Computed values

| crystal | symmetry | case | method | energy relative to the unstrained structure [meV per atom] | mean in-plane stress σ$_{∥}$ (positive = tensile) [GPa] |
|---|---|---|---|---|---|
| NbMo$_{3}$Se$_{6}$Te$_{2}$ | #156 | (0001) plane strained biaxially by -0.8% | rev-vdW-DF2 | 1.779 | -1.534 |